| Compound | Case | Functional | Remark | Atomic s spin population ρs in the PAW sphere [electrons] | p component of the local spin magnetization in the PAW sphere [electrons] | d spin density integrated over the atom's PAW sphere [electrons] |
|---|---|---|---|---|---|---|
| a-InGaZnO₄ | Ga atom (neighbours O at 1.83, 1.83 and 1.85 Å; nearest metal Zn at 3.03 Å; 1.85 Å from the defect) with the most spin in its sphere at an O vacancy (charge +1; the missing O was bonded to 1 In, 1 Ga and 1 Zn; nearest metals Ga at 1.9 Å, Zn at 2.3 Å, In at 2.5 Å, Zn at 3.2 Å and In at 3.4 Å) | HSE06 on r2SCAN geometries | a learned potential made the glass; it may ionize in a larger cell; this form is never the stable one in HSE06 | 0.100 | 0.098 | 0.008 |